First-principles data

compound; symmetry; system; theory; first inflection point of the C K-edge with a full core hole [eV]; C K-edge first-peak energy with a full core hole [eV]; absorption cross-section at the first C K-edge peak with a full core hole [Mb]; position of the most intense feature in the carbon K-edge spectrum calculated with a full 1s hole [eV]
RbCOF3; P21/c; element: C, hole: whole; r²SCAN, with a whole hole; 294.2; 294.6; 24.306; 294.6
rhombohedral CaCN₂; R3̄m; element: C, hole: whole; r²SCAN, with a whole hole; 287.6; 288.0; 13.312; 288.0